Calculations on a Zn atom (bonded to 5 O; 3.54 Å from the defect) at interstitial H (charge -1; as H on metal; nearest metals Zn at 1.6 Å, Zn at 1.7 Å, Ga at 2.7 Å, Zn at 3.1 Å and In at 3.1 Å) in low-density amorphous InGaZnO$_4$ (5.24 g/cm³) with DFT-r2SCAN (remark: such values missed their lab check; a learned potential made the glass; usually not the lowest form at this charge) yield a QCC C_Q for Zn-67 of -21.1 MHz and an electric field gradient asymmetry parameter of 0.74.